r2SCAN molecular dynamics predicts that one impact of a neutral 50 eV Ar atom on clean MgO(100) (θ = 0°, impact point 0.1 Å from the topmost atom, O, trajectory 0.09 Å from top-level O and 0.10 Å from Mg lying 2.1 Å beneath the top, T = 0 K, depth measured downward from the host's top atom, negative above it) (remark: one trajectory, not a mean) has a kinetic energy of the projectile (at 50.7 fs) of 0.55 eV, a kinetic energy of the projectile (at 110.6 fs) of 3.11 eV, a kinetic energy of the projectile (at 141.2 fs) of 4.44 eV, a kinetic energy of the projectile (at 168.6 fs) of 4.80 eV and a kinetic energy of the projectile (at 196.1 fs) of 4.79 eV.
r2SCAN molecular dynamics predicts that one impact of a neutral 50 eV Ar atom on α-quartz SiO₂(0001) (9.7 geminal silanols per nm²) with 6.3 OH per nm² replaced by Cl (incidence: normal, impact parameters: 1.52 Å (Cl, 0.7 Å above origin) and 1.33 Å (O, 2.2 Å below origin), slab temperature: 0 K, depth origin: topmost host atom, positive downward) (remark: the total energy wasn't well conserved; one trajectory, not a mean) has a kinetic energy of the projectile (at 27 fs) of 37.16 eV, a kinetic energy of the projectile (at 31.9 fs) of 36.34 eV, a kinetic energy of the projectile (at 41.8 fs) of 25.30 eV, a kinetic energy of the projectile (at 49.9 fs) of 19.85 eV, a kinetic energy of the projectile (at 104.9 fs) of 2.00 eV and a kinetic energy of the projectile (at 278.9 fs) of 0.36 eV.
r2SCAN molecular dynamics predicts that one impact of a neutral 25 eV Ar atom on clean TiN(100) (θ_i = 0° from the normal, aim point 0.1 Å off the center of the widest top-layer gap, impact parameter b = 1.40 Å (top N) and 1.58 Å (top N), T_slab = 0 K, depth = 0 at the topmost host atom, positive downward) (remark: one trajectory, not a mean) has a kinetic energy of the projectile (at 1.2 fs) of 25.04 eV, a kinetic energy of the projectile (at 7.1 fs) of 25.00 eV, a kinetic energy of the projectile (at 13 fs) of 24.72 eV, a kinetic energy of the projectile (at 19 fs) of 22.91 eV, a kinetic energy of the projectile (at 25.5 fs) of 16.05 eV and a kinetic energy of the projectile (at 32.4 fs) of 5.70 eV.
r2SCAN molecular dynamics predicts that one impact of a neutral 15 eV Ar atom on bare Ge(100), with buckled dimers (p(2×2)) (incident along the normal, aimed at a point 0.1 Å from the highest Ge atom, on a line that passes 0.10 Å from Ge at the top and 1.87 Å from Ge 1.6 Å below the top, slab at 0 K, depths below the host's highest atom, negative above it) (remark: one trajectory, not a mean) has a kinetic energy of the projectile (at 76.1 fs) of 0.97 eV.
r2SCAN molecular dynamics predicts that one impact of a neutral 25 eV Ar atom on bare amorphous Al2O3 (incident along the normal, on a line that passes 0.83 Å from O 1.5 Å below the top and 1.21 Å from Al 1.9 Å below the top, slab at 0 K, depths below the host's highest atom, negative above it) (remark: one trajectory, not a mean; a learned potential made the glass) has a kinetic energy of the projectile (at 1.2 fs) of 25.02 eV, a kinetic energy of the projectile (at 7.1 fs) of 24.79 eV, a kinetic energy of the projectile (at 13.1 fs) of 22.87 eV, a kinetic energy of the projectile (at 19.7 fs) of 14.91 eV, a kinetic energy of the projectile (at 21.2 fs) of 12.68 eV and a kinetic energy of the projectile (at 30.4 fs) of 4.73 eV.
r2SCAN molecular dynamics gives one impact of a neutral 50 eV Ar atom on rearranged a-Si₃N₄ slab with NH₂ and NH species (perpendicular incidence, path 1.32 Å from one N lying 3.1 Å below the top and 1.86 Å from a second N lying 2.8 Å below the top, slab temperature 0 K, depths referenced to the highest host atom, positive downward) (remark: one trajectory, not a mean; a learned potential made the glass) a kinetic energy of the projectile (at 25.9 fs) of 13.24 eV, a kinetic energy of the projectile (at 32.7 fs) of 3.44 eV, a kinetic energy of the projectile (at 60.8 fs) of 4.42 eV, a kinetic energy of the projectile (at 107.5 fs) of 1.60 eV, a kinetic energy of the projectile (at 176.9 fs) of 1.55 eV and a kinetic energy of the projectile (at 219.8 fs) of 1.73 eV.
r2SCAN molecular dynamics gives one impact of a neutral 25 eV Ne atom on chlorine-terminated silicon (100) in the 2×1 reconstruction (one Cl at each end of every dimer) (perpendicular incidence, path 1.91 Å from one Si lying 1.2 Å below the top and 0.14 Å from a second Si lying 2.5 Å below the top, slab temperature 0 K, depths referenced to the highest host atom, positive downward) (remark: one trajectory, not a mean) a kinetic energy of the projectile (at 0.8 fs) of 25.01 eV, a kinetic energy of the projectile (at 5 fs) of 24.94 eV, a kinetic energy of the projectile (at 9.3 fs) of 24.76 eV, a kinetic energy of the projectile (at 13.5 fs) of 24.65 eV, a kinetic energy of the projectile (at 17.7 fs) of 24.75 eV and a kinetic energy of the projectile (at 21.9 fs) of 24.66 eV.
r2SCAN molecular dynamics gives one impact of a neutral 50 eV Ar atom on bare Cu(111) (incident at 55° from the normal, on a line that passes 1.03 Å from Cu at the top and 1.82 Å from Cu at the top, slab at 0 K, depths below the host's highest atom, negative above it) (remark: one trajectory, not a mean) a kinetic energy of the projectile (at 0.8 fs) of 50.03 eV, a kinetic energy of the projectile (at 5 fs) of 49.99 eV, a kinetic energy of the projectile (at 9.2 fs) of 49.93 eV, a kinetic energy of the projectile (at 13.4 fs) of 49.77 eV, a kinetic energy of the projectile (at 17.6 fs) of 49.41 eV and a kinetic energy of the projectile (at 21.8 fs) of 48.67 eV.
r2SCAN molecular dynamics gives one impact of a neutral 5 eV H atom on WSe₂ in the monolayer limit (normal impact, line of incidence missing the top Se by 0.51 Å and the W 1.7 Å below the top by 1.48 Å, substrate at 0 K, z measured downward from the highest host atom, z < 0 above) (remark: one trajectory, not a mean) a kinetic energy of the projectile (at 11.4 fs) of 4.91 eV, a kinetic energy of the projectile (at 13.5 fs) of 4.99 eV, a kinetic energy of the projectile (at 17.6 fs) of 4.84 eV, a kinetic energy of the projectile (at 21.7 fs) of 4.93 eV, a kinetic energy of the projectile (at 25.8 fs) of 4.89 eV and a kinetic energy of the projectile (at 29.9 fs) of 4.86 eV.
r2SCAN molecular dynamics predicts that one impact of a neutral 5 eV Cl atom on free monolayer of h-BN (incident along the normal, aimed at a point 0.1 Å from the highest B atom, on a line that passes 0.10 Å from B at the top and 1.38 Å from N at the top, slab at 0 K, depths below the host's highest atom, negative above it) (remark: one trajectory, not a mean) has a kinetic energy of the projectile (at 118.5 fs) of 0.50 eV.
r2SCAN molecular dynamics gives one impact of a neutral 50 eV Kr atom on bare monoclinic HfO2(-111) (incident along the normal, aimed at a point 0.1 Å from the highest Hf atom, on a line that passes 1.69 Å from O at the top and 0.10 Å from Hf 0.9 Å below the top, slab at 0 K, depths below the host's highest atom, negative above it) (remark: one trajectory, not a mean) a kinetic energy of the projectile (at 40.2 fs) of 4.96 eV, a kinetic energy of the projectile (at 55.8 fs) of 8.76 eV, a kinetic energy of the projectile (at 70.2 fs) of 9.08 eV and a kinetic energy of the projectile (at 83.5 fs) of 9.08 eV.
r2SCAN molecular dynamics gives one impact of a neutral 50 eV Ar atom on bare Si0.5Ge0.5(100), with buckled dimers (p(2×2)) (incident at 75° from the normal, on a line that passes 1.37 Å from Ge 1.4 Å below the top and 1.78 Å from Si 0.9 Å below the top, slab at 0 K, depths below the host's highest atom, negative above it) (remark: one trajectory, not a mean) a kinetic energy of the projectile (at 25.9 fs) of 50.07 eV, a kinetic energy of the projectile (at 30.1 fs) of 50.11 eV, a kinetic energy of the projectile (at 72 fs) of 49.83 eV, a kinetic energy of the projectile (at 99.5 fs) of 43.89 eV, a kinetic energy of the projectile (at 111 fs) of 46.71 eV and a kinetic energy of the projectile (at 158.6 fs) of 45.90 eV.
r2SCAN molecular dynamics gives one impact of a neutral 25 eV Ar atom on fully H-passivated, Si-terminated 4H-SiC(0001), one H per top Si (polar angle 0°, aim 0.1 Å from highest Si, trajectory clearing H at 1.5 Å above the top by 0.10 Å and Si at the top by 0.10 Å, T_slab = 0 K, depth origin at the host's highest atom, positive downward) (remark: one trajectory, not a mean) a kinetic energy of the projectile (at 1.2 fs) of 25.01 eV, a kinetic energy of the projectile (at 7.1 fs) of 24.87 eV, a kinetic energy of the projectile (at 13 fs) of 23.86 eV, a kinetic energy of the projectile (at 19 fs) of 19.44 eV, a kinetic energy of the projectile (at 22.4 fs) of 14.71 eV and a kinetic energy of the projectile (at 26.5 fs) of 10.78 eV.
r2SCAN molecular dynamics predicts that one impact of a neutral 25 eV Ar atom on uncovered (-111) face of ZrO₂ in the monoclinic phase (normal incidence, aimed 0.1 Å from the highest Zr atom, on a line passing 1.71 Å from O at the top and 0.10 Å from Zr 0.9 Å below the top, slab at 0 K, depth measured below the host's highest atom, negative above it) (remark: one trajectory, not a mean) has a kinetic energy of the projectile (at 1.2 fs) of 25.02 eV, a kinetic energy of the projectile (at 7.1 fs) of 25.03 eV, a kinetic energy of the projectile (at 13 fs) of 24.94 eV, a kinetic energy of the projectile (at 18.9 fs) of 23.96 eV, a kinetic energy of the projectile (at 24.9 fs) of 16.99 eV and a kinetic energy of the projectile (at 30.2 fs) of 2.22 eV.
r2SCAN molecular dynamics gives one impact of a neutral 35 eV Ar atom on Mo(110), with half a layer of O in threefold hollows (2×1) (incident along the normal, aimed at a point 0.1 Å from the highest atom, which is O, on a line that passes 0.10 Å from O 1.1 Å above the top and 1.65 Å from Mo at the top, slab at 0 K, depths below the host's highest atom, negative above it) (remark: one trajectory, not a mean) a kinetic energy of the projectile (at 1 fs) of 35.02 eV, a kinetic energy of the projectile (at 6 fs) of 34.86 eV, a kinetic energy of the projectile (at 11 fs) of 33.23 eV, a kinetic energy of the projectile (at 16.1 fs) of 25.21 eV, a kinetic energy of the projectile (at 23.1 fs) of 9.00 eV and a kinetic energy of the projectile (at 52.8 fs) of 0.71 eV.
r2SCAN molecular dynamics gives one impact of a neutral 75 eV Ar atom on bare Ru(0001) (incident along the normal, on a line that passes 0.77 Å from Ru at the top and 1.30 Å from Ru 2.0 Å below the top, slab at 0 K, depths below the host's highest atom, negative above it) (remark: one trajectory, not a mean) a kinetic energy of the projectile (at 19.6 fs) of 26.92 eV, a kinetic energy of the projectile (at 25 fs) of 26.92 eV, a kinetic energy of the projectile (at 42.8 fs) of 12.13 eV, a kinetic energy of the projectile (at 59.3 fs) of 14.35 eV, a kinetic energy of the projectile (at 74.7 fs) of 15.08 eV and a kinetic energy of the projectile (at 89.9 fs) of 15.06 eV.
r2SCAN molecular dynamics gives one impact of a neutral 35 eV Ar atom on unpassivated a-InGaZnO₄ (0° incidence, aimed 0.1 Å from the midpoint of the widest opening between the uppermost atoms, line of flight 1.13 Å from an O atom lying 1.8 Å beneath the top and 1.83 Å from a Zn atom lying 2.4 Å beneath the top, T_slab = 0 K, depths below the topmost host atom (negative above)) (remark: one trajectory, not a mean; a learned potential made the glass) a kinetic energy of the projectile (at 1 fs) of 35.02 eV, a kinetic energy of the projectile (at 6 fs) of 34.86 eV, a kinetic energy of the projectile (at 11 fs) of 33.58 eV, a kinetic energy of the projectile (at 16.3 fs) of 28.63 eV, a kinetic energy of the projectile (at 22.1 fs) of 22.61 eV and a kinetic energy of the projectile (at 28.5 fs) of 18.64 eV.
r2SCAN molecular dynamics predicts that one impact of a neutral 25 eV Ar atom on bare W(110) plus 7.1 Cl/nm² (incident along the surface normal, on a trajectory passing 1.48 Å from the Cl atom 1.9 Å above the top and 0.57 Å from the W atom at the top, substrate at 0 K, depth measured down from the topmost host atom, negative above it) (remark: one trajectory, not a mean) has a kinetic energy of the projectile (at 44 fs) of 5.95 eV, a kinetic energy of the projectile (at 70.7 fs) of 4.60 eV, a kinetic energy of the projectile (at 95.7 fs) of 6.15 eV, a kinetic energy of the projectile (at 119.5 fs) of 6.23 eV and a kinetic energy of the projectile (at 143.2 fs) of 6.22 eV.